According to HSE06, CoAsO2Cl in P21/m has a calculated VBM–CBM gap of 3.8 eV.

According to r2SCAN, BaVSe2S in Amm2, #38 has a calculated VBM–CBM gap of 0.0 eV.